DFT results

Within RPBE on rescaled PBEsol geometries, adsorbed atomic Cl on the (111) surface of Al [Fm-3m] (Cl adsorbed at the close-packed B step (triangular microfacet) of unreconstructed stepped (332) with 13.1 Å wide terraces, coordinated to 1 edge Al, one adsorbate every 8.5 Å along the step) (remark: not checked against measurements) is found to have an energy relative to the most stable terrace site of -0.36 eV.
Within r2SCAN+rVV10 on rescaled PBEsol geometries, adsorbed atomic Si on the (111) surface of Cu [Fm-3m] (surface: vicinal (332) (unreconstructed), step: B (close-packed, triangular microfacet), terrace width: 11.7 Å, coverage: 1 Si/7.6 Å of step, site: mid-terrace hcp hollow, coordination: 3 Cu_terrace) (remark: not checked against measurements) is found to have an energy relative to the most stable terrace site of 0.03 eV.
Within RPBE on rescaled PBEsol geometries, adsorbed atomic B on the (0001) surface of Ru [P63/mmc] (unreconstructed vicinal (01-19), ⟨terrace width⟩ = 10.5 Å, A-B alternating steps, B step close-packed with triangular microfacet, linear density one B per 8.1 Å of step, B at the step, hcp-hollow site, with 1 and 2 Ru neighbours at the step foot and terrace respectively) (remark: not checked against measurements) is found to have an energy relative to the most stable terrace site of -0.13 eV.